With anisotropic Eliashberg theory in r²SCAN, we obtain for trigonal Zr2O (P312) an anisotropic Migdal–Eliashberg critical temperature T_c (r²SCAN, SOC-corrected where applicable) of 4.0 K.
With anisotropic Eliashberg theory in r²SCAN, we obtain for BaRh6Si4 (P-6m2) an anisotropic Migdal–Eliashberg critical temperature T_c (r²SCAN, SOC-corrected where applicable) of 0.0 K.
With anisotropic Eliashberg theory in r²SCAN, we obtain for tetragonal CaRuSi (P4/nmm) an anisotropic Migdal–Eliashberg critical temperature T_c (r²SCAN, SOC-corrected where applicable) of 0.0 K.
Calculations on cubic Pr4GaSe3 (Pm-3m) with anisotropic Eliashberg theory in r²SCAN yield an anisotropic Migdal–Eliashberg critical temperature T_c (r²SCAN, SOC-corrected where applicable) of 0.0 K.
With anisotropic Eliashberg theory in r²SCAN, we obtain for tetragonal SrPd4Al8 (I4/mmm) an anisotropic Migdal–Eliashberg critical temperature T_c (r²SCAN, SOC-corrected where applicable) of 0.0 K.
Calculations on hexagonal Ba2RhCu (P6_3/mmc) with anisotropic Eliashberg theory in r²SCAN yield an anisotropic Migdal–Eliashberg critical temperature T_c (r²SCAN, SOC-corrected where applicable) of 0.0 K.
Calculations on orthorhombic Ca2GaSi3 (Imm2) with anisotropic Eliashberg theory in r²SCAN yield an anisotropic Migdal–Eliashberg critical temperature T_c (r²SCAN, SOC-corrected where applicable) of 2.2 K.
Calculations on tetragonal Sc3MgRh2 (P4/mmm) with anisotropic Eliashberg theory in r²SCAN yield an anisotropic Migdal–Eliashberg critical temperature T_c (r²SCAN, SOC-corrected where applicable) of 0.0 K.
With anisotropic Eliashberg theory in r²SCAN, we obtain for hexagonal ordered Sc1.5Al0.5N (P6_3/mmc) an anisotropic Migdal–Eliashberg critical temperature T_c (r²SCAN, SOC-corrected where applicable) of 4.3 K.
With anisotropic Eliashberg theory in r²SCAN, we obtain for Ho2Zn (I4/mmm) an anisotropic Migdal–Eliashberg critical temperature T_c (r²SCAN, SOC-corrected where applicable) of 6.1 K.
With anisotropic Eliashberg theory in r²SCAN, we obtain for monoclinic ScAg5 (C2/m) (spin-orbit: if heavy) an anisotropic Migdal–Eliashberg critical temperature T_c (r²SCAN, SOC-corrected where applicable) of 0.0 K.
Calculations on Sc4Ni2InSi4 (C2/m) with anisotropic Eliashberg theory in r²SCAN yield an anisotropic Migdal–Eliashberg critical temperature T_c (r²SCAN, SOC-corrected where applicable) of 0.0 K.
Calculations on tetragonal Ba2Zn (I4/mmm) with anisotropic Eliashberg theory in r²SCAN yield an anisotropic Migdal–Eliashberg critical temperature T_c (r²SCAN, SOC-corrected where applicable) of 0.8 K.
Calculations on NaCl-type scandium monoselenide with anisotropic Eliashberg theory in r²SCAN yield an anisotropic Migdal–Eliashberg critical temperature T_c (r²SCAN, SOC-corrected where applicable) of 10.8 K.
Calculations on cubic Ho2Rh6B (Fm-3m) with anisotropic Eliashberg theory in r²SCAN yield an anisotropic Migdal–Eliashberg critical temperature T_c (r²SCAN, SOC-corrected where applicable) of 0.0 K.
With anisotropic Eliashberg theory in r²SCAN, we obtain for tetragonal CoNiSi4 (P4/mmm) an anisotropic Migdal–Eliashberg critical temperature T_c (r²SCAN, SOC-corrected where applicable) of 0.0 K.
With anisotropic Eliashberg theory in r²SCAN, we obtain for trigonal LiSc3Ru2 (P-3m1) (spin-orbit: if heavy) an anisotropic Migdal–Eliashberg critical temperature T_c (r²SCAN, SOC-corrected where applicable) of 0.0 K.
With anisotropic Eliashberg theory in r²SCAN, we obtain for Sc2InS (P63/mmc) an anisotropic Migdal–Eliashberg critical temperature T_c (r²SCAN, SOC-corrected where applicable) of 0.2 K.
Calculations on tetragonal ScMgNb (P4/nmm) (spin-orbit: if heavy) with anisotropic Eliashberg theory in r²SCAN yield an anisotropic Migdal–Eliashberg critical temperature T_c (r²SCAN, SOC-corrected where applicable) of 2.8 K.
Calculations on Sc2TiN3 (Immm) (spin-orbit: if heavy) with anisotropic Eliashberg theory in r²SCAN yield an anisotropic Migdal–Eliashberg critical temperature T_c (r²SCAN, SOC-corrected where applicable) of 0.9 K.
Calculations on tetragonal ScZrN2 (P4/mmm) with anisotropic Eliashberg theory in r²SCAN yield an anisotropic Migdal–Eliashberg critical temperature T_c (r²SCAN, SOC-corrected where applicable) of 2.2 K.
With anisotropic Eliashberg theory in r²SCAN, we obtain for tetragonal MoCuZn2 (P4/mmm) (spin-orbit: if heavy) an anisotropic Migdal–Eliashberg critical temperature T_c (r²SCAN, SOC-corrected where applicable) of 0.0 K.
With anisotropic Eliashberg theory in r²SCAN, we obtain for B2 YCd (Pm-3m) an anisotropic Migdal–Eliashberg critical temperature T_c (r²SCAN, SOC-corrected where applicable) of 0.1 K.
With anisotropic Eliashberg theory in r²SCAN, we obtain for cubic ordered Zr0.25Ti0.75N (Pm-3m) an anisotropic Migdal–Eliashberg critical temperature T_c (r²SCAN, SOC-corrected where applicable) of 15.4 K.